At the r2SCAN level, an La atom occupying an W site in amorphous W50Si20N30 (sample mean, one value per site) (remark: a learned potential made the glass) shows a QB(La) of 1.43 e, a VB(La) of 17.8 Å³, a magnetic moment of La of 0 Bohr magnetons and a dNN of La of 2.33 Å.
According to r2SCAN, La on Sc's site in ScAl in Pm-3m has a net Bader charge of lanthanum of 0.74 e, a local magnetic moment on La of 0 Bohr magnetons, a trace of the relaxation volume tensor of 16.7 Å³, a shortest La-Al interatomic distance of 3.09 Å and a shortest La-Sc interatomic distance of 3.37 Å.
According to r2SCAN, La interstitial in a-Ni50Ta50 (starting positions at the largest voids, after relaxation, mean over sites) (remark: a learned potential made the glass) has a La Bader charge in the transition state for the lowest-barrier migration hop of 0.77 e, a Bader volume of La at the saddle point of the lowest-barrier hop of 19.1 Å³, a La magnetic moment at the saddle point of the easiest hop of 0 Bohr magnetons and a closest-atom distance from La at the transition state of the lowest-barrier diffusion hop of 2.45 Å.
According to r2SCAN, La interstitial in a-ZrB2 (starting positions at the largest voids, after relaxation, mean over sites) (remark: a learned potential made the glass) has a La Bader charge in the transition state for the lowest-barrier migration hop of 0.97 e, a Bader volume of La at the saddle point of the lowest-barrier hop of 20.2 Å³, a La magnetic moment at the saddle point of the easiest hop of 0 Bohr magnetons and a closest-atom distance from La at the transition state of the lowest-barrier diffusion hop of 2.50 Å.